Simulation summary

formula; space group; case; method; remark; result
a-In–Ga–Zn–O with cation ratio In:Ga:Zn = 5:1:3; -; "O atom (bonded to 1 In, 1 Ga and 2 Zn; 2.71 Å from the defect) at an O vacancy holding two H (charge 0; as two H on metals; the missing O was bonded to 2 In, 1 Ga and 1 Zn; nearest metals Zn at 2.1 Å, Ga at 2.1 Å, In at 2.2 Å, In at 2.3 Å and In at 3.4 Å)"; HSE06 on r2SCAN geometries; "such values missed their lab check; a learned potential made the glass"; ¹⁷O quadrupole coupling C_Q (eQV_zz/h) -2.64 MHz
electron-induced heterolytic dissociation FeI2(CO)2 → FeI2(CO)⁻ + CO⁺ in the gas phase; -; -; CCSD(T)//ωB97X-D3(BJ); "not checked against measurements; a ground state's spin is unsure"; thermochemical threshold at 0 K 11.79 eV
aqueous reaction [BF3(OSiH3)]⁻ + H2O → [BF3(OH)]⁻ + SiH3(OH); -; in pure water, 1 M undissociated molecules, continuum solvation only; ωB97M-V/C-PCM//B3LYP-D4; checked against only a few measurements; free-energy change ΔG from reactants to products at 25 °C 5.2 kJ/mol
tetragonal perovskite PbTiO3; -; palladium in an interstitial position; G0W0@r2SCAN + r2SCAN relaxation energies; "a lower state may be missing; less sure for a partly filled d or f shell; a charge may not be stable; the host's gap is unsure; not converged with the cell's size; not checked against measurements"; donor level (+1/0) above Ev 2.22 eV
hafnon (HfSiO4); -; aluminum at the silicon position complexed with fluorine at the oxygen position, charge +1, spin 1/2, about C1 symmetry, nucleus: Hf with 8 O at 2.05 to 2.29 Å, 2.2 Å from the atom with the most spin; r2SCAN on HSE06 geometries; the isotropic part lacks core polarization; "isotropic hyperfine coupling constant of ¹⁷⁷Hf -12.6 MHz; axial part (A∥ − A_iso)/2 of the ¹⁷⁷Hf hyperfine tensor -0.59 MHz"
quartz (SiO2); P3221; hafnium at the silicon position complexed with an oxygen vacancy, charge +2, atom: Hf with 6 O at 1.88 to 2.59 Å, part of the defect; r2SCAN ΔSCF; "such values missed their lab check, which had only other elements; an unsure alignment; the frozen core may make Hf's shifts 10 to 20% too large"; "Hf 4f core-level binding energy shift relative to substitutional Hf on the Si site in charge state 0 2.05 eV; Hf 4f initial-state CLS vs. Hf_Si (q = 0) 2.16 eV"
gaseous InMe(OSiH3); -; name: methyl(siloxo)indium; binary-encounter-Bethe (BEB) theory on G0W0 levels//ωB97X-D3(BJ); not checked against measurements; "total ionization cross section at an incident electron energy of 8 eV 0.00113 Å²; total ionization cross section at an incident electron energy of 10 eV 0.245 Å²; total ionization cross section at an incident electron energy of 12 eV 0.837 Å²; total ionization cross section at an incident electron energy of 15 eV 2.44 Å²; total ionization cross section at an incident electron energy of 20 eV 5.54 Å²; total ionization cross section at an incident electron energy of 30 eV 9.71 Å²"
zb-GaN:Sr,Hf with Sr on 8.33% and Hf on 8.33% of cation sites; -; zero external stress, random alloy modelled by one Ga40Sr4Hf4N48 SQS; r²SCAN; not checked against measurements; lattice parameter a 4.616 Å
breaking of the Si-N bond by HF2⁻(aq) in SiN_x modeled as the cluster SiF3-NHSiH3; -; microsolvated by 2 extra waters, 1 mol/L etchant, associative route; DLPNO-CCSD(T)/CBS//B3LYP-D4 plus ωB97M-V/SMD solvation; this method missed its lab check; Gibbs free energy change from the separated reactants to the product complex at 25 °C -63.7 kJ/mol
Si vacancy near the interface of a HfO2/SiO2 stack on Si(001); -; SiO2/Si(001) interface 1 at the upper face of the Si, 3.0 Å deep in Si, site with Si coordination number 4; HSE06; "one site in one model; a nearby site is lower; a lower state of another sort isn't counted; not converged with the cell's size; this method missed its lab check"; "energy of the +1/0 charge transition level above the valence-band maximum of silicon 0.10 eV; separation of the Si conduction-band bottom from the +1/0 charge-state transition level, E_CBM − ε 1.02 eV; thermodynamic charge-state transition energy (+1/0) measured from the valence band top of amorphous SiO2 4.07 eV; (+1/0) charge transition level below the CBM of amorphous SiO2 3.41 eV; thermodynamic charge-state transition energy (+1/0) measured from the valence band top of amorphous HfO2 3.31 eV; (+1/0) charge transition level below the CBM of amorphous HfO2 2.25 eV"
ScF3(100) at its fivefold site; -; ligand transfer F* + Hacac → acac* + HF, which hands acac to a top Sc atom (originally bonded to 5 F), A = 1.62 nm² per surface cell; r2SCAN+rVV10; not checked against measurements; "E(most strongly bound state found) − E(separated reactants) -2.27 eV; ΔE_rxn from the most strongly bound state found to the separated products 1.41 eV"
polar Pca2₁ phase of Hf0.5Zr0.5O2 with 12.5 cat.% Sc and compensating vacancies on 3.12% of O sites; -; (001) film, 0% biaxial strain, one Hf14Zr14Sc4O62 SQS, lowest-barrier unconstrained switching path found, 32 f.u.; r2SCAN+rVV10; not checked against measurements; polarization switching barrier 23.0 meV per formula unit
adsorbate-free Ti(0001); -; "surface Ti atom (bonded to H and 9 Ti, and to C of the adsorbate; 0.1 Å above the adsorbate-free surface's top heavy atom) beside reacted SiMe3(NMe2) (split into C5H14NSi (on Ti) and H (on Ti)), coverage = 0.84/nm2"; r2SCAN on r2SCAN+rVV10 geometries; other products may be lower; "Bader charge on Ti in the ground state 0.48 e; Bader atomic charge q(Ti) in the core-hole final state, hole charge counted -0.29 e"
hydroxylated (001) face of monoclinic-phase HfO2 with bridge-bonded OH at an areal density of 7.6 nm⁻²; -; "band of the bend of OH bonded to two Hf (the highest in wavenumber of 5 such; 3 modes per cell) at the reacting site before the step O-H* + HfCl4 → O-HfCl3* + HCl, A_cell = 1.1 nm²"; PBEsol; such values missed their lab check in r2SCAN+rVV10; intensity-weighted centroid of the harmonic frequencies 1127 cm^-1
pristine Ge(100) in the p(2×2) buckled-dimer reconstruction after an uptake of 1.6 HBr nm⁻²; -; recoil ejection of Br from the surface, PKA: outermost Br with 1 Br–Ge bond to the surface, E_PKA = 3.871 eV, direction: outward normal, cell: 1.28 nm², temperature: 0 K, one trajectory; r2SCAN molecular dynamics; -; "force pulling the Br atom back toward the surface at 18.39 fs 1.95 eV/Å; force pulling the Br atom back toward the surface at 38.19 fs 1.74 eV/Å; force pulling the Br atom back toward the surface at 62.39 fs 1.35 eV/Å; force pulling the Br atom back toward the surface at 90.99 fs 0.85 eV/Å; force pulling the Br atom back toward the surface at 128.39 fs 0.41 eV/Å"
octafluorocyclobutane adsorbed on GaN(0001), with NH2 on three in four of the top Ga atoms and NH3 on the rest; -; coverage 0.95 per nm², intact; r2SCAN+rVV10; the slab has an unscreened polarization field; "deformation energy of the substrate 0.00 eV; adsorbate contribution to the deformation energy 0.01 eV; interaction energy of the deformed adsorbate and surface -0.41 eV; nonlocal vdW term of the adsorption energy -0.27 eV"
3R-MoS2; R3m; interstitial B; r2SCAN+rVV10 with HSE06 band edges; "a lower state may be missing; a charge may not be stable"; "double acceptor level (-1/-2) above Ev 1.27 eV; double acceptor level (-1/-2) below Ec 0.16 eV"
Si2N2O; Cmc21; B on Si's site next to N on O's site, charge 0, spin 1, about C1 symmetry, nucleus: B with 4 N at 1.55 to 1.59 Å, part of the defect, 1.59 Å from the atom with the most spin; r2SCAN on HSE06 geometries; -; "e²qQ/h for ¹¹B 0.84 MHz; Voronoi spin population of the atom -0.032 electrons"
GaF3(01-12) at its fivefold site; -; ligand transfer F* + HBr → Br* + HF, which hands Br to a top Ga atom (originally bonded to 5 F), A = 2.01 nm² per surface cell; RPBE//r2SCAN+rVV10; not checked against measurements; "E_rxn, isolated reactants to isolated products 0.02 eV; reaction energy from the separated reactants to the adsorbed products, before desorption -0.66 eV; desorption energy of the gaseous reaction product 0.67 eV"
Si-I; -; substitutional bismuth atom complexed with a substitutional carbon atom, charge 0, spin 1/2, about C3v symmetry, nucleus: Si with 4 Si at 2.35 to 2.36 Å, 5.6 Å from the atom with the most spin, mean of 3 alike; DD-PBE0 on HSE06 geometries; the isotropic part lacks core polarization; "isotropic part of the ²⁹Si hyperfine tensor -18.0 MHz; axial spin-dipolar term b of the ²⁹Si A-tensor (A∥ = a_iso + 2b) -0.69 MHz"
adsorbate-free W(110); -; C atom (bonded to 3 C, and to W of the surface) of intact adsorbed Pt(MeCp)Me3, coverage = 0.88/nm2; r2SCAN ΔSCF on r2SCAN+rVV10 geometries; "its lab check passed, but had no case like this; partly dissociated, with a bond stretched by over 18%; at best metastable, as a reacted form is lower"; BE(C 1s) relative to the Fermi edge with single-line experimental calibration 284.60 eV
(Sc, F) co-substituted perovskite SrZrO3 (1 Sc on Zr sites and 1 F on O sites per 8 formula units); -; most stable configuration found, fully relaxed, P1 symmetry, pseudocubic a ≤ b ≤ c; r2SCAN+rVV10; "this method missed its lab check; the cell is polar, so this may be a frozen ferroelectric's response"; "polar soft-mode frequency ωSM along a 222 cm^-1; soft-mode wavenumber along b 217 cm^-1; soft TO mode frequency for E ∥ c 122 cm^-1; a-axis soft-mode contribution normalized to the a-axis ionic dielectric constant 0.19; b-axis soft-mode contribution normalized to the b-axis ionic dielectric constant 0.12; soft-mode fraction of the ionic dielectric constant along c 0.18"
the aqueous cleavage of the Si-Ge bond of SiH(GeH3)(OH)-GeH3 (a cluster model of SiGe) by HF with H3O⁺; -; 3 further explicit waters, etchant at 1 mol/L, its parts already together, associative path; PBE0-D3(BJ)/SMD//B3LYP-D4; this method missed its lab check; "ΔG(separated reactants → reactant complex) at 25 °C 16.9 kJ/mol; G_rel of the 1st TS (Si–F formation with 2-fold H transfer, 25 °C, separated reactants as reference) 49.6 kJ/mol; Gibbs energy of the addition intermediate at 25 °C measured from the isolated reactants 26.7 kJ/mol; G(TS2) − ΣG(isolated reactants) for Si–Ge bond breaking with 2 H transfers at 25 °C 97.8 kJ/mol; Gibbs free energy change from the separated reactants to the product complex at 25 °C -67.9 kJ/mol"
amorphous GaZnO_x (Ga/Zn = 1/1); -; "O atom (bonded to 2 Ga; 2.82 Å from the defect) at interstitial H (charge -1; as H on metal; nearest metals Zn at 1.6 Å, Zn at 1.8 Å, Ga at 3.1 Å, Ga at 3.1 Å and Zn at 3.3 Å)"; LAK on r2SCAN geometries; "such values missed their lab check; a learned potential made the glass; usually not the lowest form at this charge"; ¹⁷O quadrupole coupling C_Q (eQV_zz/h) -5.97 MHz